Simulation summary

With r2SCAN+rVV10, we obtain for guanidinium tribromocadmate (CdCN₃H₆Br₃) (space group C2/c) an average atomic basin volume of cadmium from Bader analysis of 18.9 Å^3, an average atomic basin volume of carbon from Bader analysis of 4.3 Å^3, an average atomic basin volume of nitrogen from Bader analysis of 17.0 Å^3, an average atomic basin volume of hydrogen from Bader analysis of 3.4 Å^3 and an average atomic basin volume of bromine from Bader analysis of 37.9 Å^3.